First-principles data

formula, system, theory, remark, result
gas-phase silylation NbH3Cp2 + SiH4 → NbH3(SiH3)Cp + CpH, -, ωB97M-V//ωB97X-D3(BJ), not checked against measurements, enthalpy of reaction at 298 K 272.5 kJ mol⁻¹; ΔG of reaction at 100 °C and 1 bar 245.9 kJ mol⁻¹; ΔG of reaction at 200 °C and 1 bar 238.7 kJ mol⁻¹; ΔG of reaction at 300 °C and 1 bar 231.4 kJ mol⁻¹; ΔG of reaction at 400 °C and 1 bar 224.0 kJ mol⁻¹
reaction of MoCl5 with CH3CH2OH to form Mo(CH3CH2O)Cl4 and HCl in the gas phase, -, CCSD(T)//ωB97X-D3(BJ), the same calculation in ωB97M-V missed its lab check on transition metals' reaction enthalpies, enthalpy of reaction at 298 K -54.7 kJ mol⁻¹
the gas-phase abstraction WH2Cp2 + O → WHCp2 + OH, -, PW6B95-D3(BJ)//ωB97X-D3(BJ), the same calculation in ωB97M-V missed its lab check on transition metals' reaction enthalpies; strong spin-orbit coupling is left out, enthalpy of reaction at 298 K -120.7 kJ mol⁻¹
gas-phase reaction CpTa(CO)4 + HBr → TaBr(CO)4 + C5H6, -, PBE0-D3(BJ)//ωB97X-D3(BJ), the same calculation in ωB97M-V missed its lab check on transition metals' reaction enthalpies, enthalpy of reaction at 298 K 84.7 kJ mol⁻¹
reaction of Si(CH3)(OH)3 with H2O to form Si(OH)4 and CH4 in the gas phase, -, r²SCAN-D4//ωB97X-D3(BJ), -, enthalpy of reaction at 298 K -116.6 kJ mol⁻¹
the gas-phase protolysis MoO2(acac)2 + HCOOH → MoO2(HCOO)(acac) + Hacac, "Hacac: acetylacetone (enol), acac: acetylacetonate", ωB97M-V//ωB97X-D3(BJ), this method missed its lab check on transition metals' reaction enthalpies, enthalpy of reaction at 298 K 21.3 kJ mol⁻¹; ΔG of reaction at 100 °C and 1 bar 10.8 kJ mol⁻¹; ΔG of reaction at 200 °C and 1 bar 7.6 kJ mol⁻¹; ΔG of reaction at 300 °C and 1 bar 4.4 kJ mol⁻¹; ΔG of reaction at 400 °C and 1 bar 1.2 kJ mol⁻¹
vapor-phase conversion of IrHF5 and BH3 into IrH2F4 and BH2F by exchange of ligands, -, CCSD(T)//ωB97X-D3(BJ), "not checked against measurements; a species has a lower, rearranged form; strong spin-orbit coupling is left out", enthalpy of reaction at 298 K -310.1 kJ mol⁻¹
the gas-phase ligand exchange AlH(CH3)2 + BBr3 → AlH(CH3)Br + BBr2CH3, -, r²SCAN-D4//ωB97X-D3(BJ), not checked against measurements, enthalpy of reaction at 298 K -119.2 kJ mol⁻¹
vapor-phase conversion of Ti(CH3)2F2 and Al(CH3)3 into Ti(CH3)3F and Al(CH3)2F by exchange of ligands, -, CCSD(T)//ωB97X-D3(BJ), not checked against measurements, enthalpy of reaction at 298 K 16.4 kJ mol⁻¹
vapor-phase conversion of TaH2(CH3O)3 and BH3 into TaH3(CH3O)2 and BH2OCH3 by exchange of ligands, -, CCSD(T)//ωB97X-D3(BJ), not checked against measurements, enthalpy of reaction at 298 K -10.2 kJ mol⁻¹
the gas-phase protolysis Si(CH3)3(N(CH3)2) + HBr → SiBr(CH3)2(N(CH3)2) + CH4, -, r²SCAN-D4//ωB97X-D3(BJ), -, enthalpy of reaction at 298 K -122.9 kJ mol⁻¹
gas-phase reaction of Sb(N(CH3)2)3 with HCOOH to form Sb(N(CH3)2)2(HCOO) and HN(CH3)2, -, PW6B95-D3(BJ)//ωB97X-D3(BJ), -, enthalpy of reaction at 298 K -52.9 kJ mol⁻¹